Cs4Pb4I9Br3 [Pm, monoclinic] was studied in DFT-HSE06, where its mean atomic volume equals 46 Å^3/atom.
Within BLYP, antimony incorporated on the cobalt sublattice (Sb_Co) in L12 VCo3 (sublattice concentration 1/24) (remark: doubtful: it includes the strain energy of another functional's geometry) is found to have a substitution energy of 1.3 eV.
NbV4Pt5 [P4/mmm, tetragonal] was studied in DFT-HSE06, where its DOS near E_F (about ±0.4 eV) equals 0.472 states/eV per atom.
A (001)-oriented film of NiCu (about 12 Å thick, with ruthenium in place of the outermost copper) was studied in DFT-PBEsol, where its DOS near E_F (about ±0.2 eV) equals 1.110 states/eV per atom, its spin polarization around the Fermi energy equals -36.04 % and its max. atomic spin moment m_s equals 1.572 μ_B.
Within DFT-HSE06, Ir2CuPd [F222, orthorhombic] (remark: doubtful) is found to have an energy relative to the composition-weighted average of IrCu and IrPd in their I41/amd forms of -56.32 meV/atom.
Within DFT-PBEsol, a (100)-oriented surface of CaRhSb2 [P4/nmm, tetragonal] (8.6 Å thick film) is found to have a work function of 3.8 eV.
Within DFT-HSE06, aluminum incorporated on the indium sublattice (Al_In) (site 2 of 4) in In4NAs3 [P21, monoclinic] (sublattice concentration 1/16) is found to have a substitution energy of -0.8 eV.
Within vdW-DF3-opt2, a (11-20)-oriented film of CaAuAs (film thickness ~11 Å, plane indexed on the ordered lattice) (remark: doubtful) is found to have a work function of 4.1 eV.
Within DFT-r2SCAN, a (110)-oriented surface of Sc4PtIn3 [P4/mmm, tetragonal] (6.8 Å thick film) is found to have a work function of 3.9 eV.
Within HSEsol, a neutral tellurium monovacancy (V_Te) (next to 2 Hf and 1 Ta) in Hf2TaSe3Te3 [Cm, monoclinic] (simulation box of 27 atoms) is found to have a DOS near E_F (about ±0.4 eV) of 0.338 states/eV per atom.
Au substituting for Zn in Zn2Sn2As3Sb [C2] (1 in 8) was studied in DFT-r2SCAN, where its substitution energy equals 1.0 eV.
Within DFT-PBEsol, the (10-10) surface of EuCdSn [P63mc] (8.5 Å film) is found to have a spin polarization around the Fermi energy of 75.94 % and a max. atomic spin moment m_s of 6.902 μ_B.
A (010)-oriented surface of Cr3C [Pnma, orthorhombic] (6.6 Å thick film) was studied in DFT-PBEsol, where its magnetization M equals 0.1 μ_B/atom.
LaY2Lu3N6 [C2/m, monoclinic] was studied in DFT-r2SCAN, where its Debye temperature from elastic constants equals 499.3 K.
Within BEEF-vdW, Y4Rh3Pd [P4/mmm, tetragonal] is found to have a DOS near E_F (about ±0.4 eV) of 0.546 states/eV per atom.
Within DFT-HSE06, Hf2N2O [P21/m, monoclinic] is found to have a calculated bandgap of 2.3 eV.
YMn4Si2 [Cmmm] was studied in SevenNet-l3i5 (machine-learned potential), where its incompressibility equals 125 GPa.
Within B1WC, a neutral gallium antisite on the indium site (Ga_In) in MgInGaTe4 [I-4, tetragonal] (simulation box of 35 atoms) is found to have a calculated widest band gap in the vicinity of the Fermi level of 2.197 eV and a calculated ε(lowest unoccupied) − ε(highest occupied) of 2.197 eV.
Ti3Zn2Ga [P4/mmm, tetragonal] was studied in DFT-HSE06, where its DOS near E_F (about ±0.2 eV) equals 0.689 states/eV per atom.
ordered CoGa0.75Al0.25 [P4/mmm, tetragonal] was studied in SevenNet-0 (machine-learned potential), where its C44 equals 96.39 GPa, its Poisson's ratio (Voigt–Reuss–Hill average) equals 0.351, its isotropic aggregate V_P equals 5.794 km s⁻¹, its aggregate shear-wave velocity V_S equals 2.775 km s⁻¹ and its Debye temperature from elastic constants equals 406.8 K.
V6Cr3MoAl2 [I4mm, tetragonal] was studied in DFT-PBEsol, where its formation energy per atom equals -0.1 eV/atom.
A (110)-oriented surface of Nb2VAu [P4/mmm, tetragonal] (4.6 Å thick film) was studied in DFT-PBEsol, where its surface energy equals 2.0 J/m^2.
A neutral phosphorus monovacancy (V_P) (site 1 of 3) in Ga6N2P3As [P3m1, trigonal] (simulation box of 36 atoms) was studied in r2SCAN+D3(BJ)-ATM (remark: doubtful: the moment doesn't fit the electron count, so bands are partly filled on this k-mesh), where its net magnetic moment of the simulation cell (spin only) equals 1.102 μ_B and its max. atomic spin moment m_s equals 0.200 μ_B.
Phosphorus incorporated on the oxygen sublattice (P_O) (next to 5 Li and 1 Nb) in cation-ordered rocksalt Li3NbO4 (sublattice concentration 1/16) was studied in r2SCAN+D3(BJ)-ATM, where its net magnetic moment of the simulation cell (spin only) equals 1 μ_B and its max. atomic spin moment m_s equals 0.463 μ_B.